First-principles data

compound & system & method & remark & principal ¹¹⁹Sn hyperfine coupling constant of smallest magnitude [MHz] & intermediate-magnitude principal component of the tin-119 hyperfine interaction [MHz] & largest-magnitude principal value of the ¹¹⁹Sn hyperfine tensor [MHz] \\
\hline
rutile tin dioxide & N$_\text{O}$, charge +1, spin 1, about Cs symmetry, nucleus: Sn with 6 O at 2.06 to 2.08 Å, 3.6 Å from the atom with the most spin & hybrid DFT (HSE06) & this charge is never the stable one; the isotropic part lacks core polarization & 25.9 & 27.9 & 28.3 \\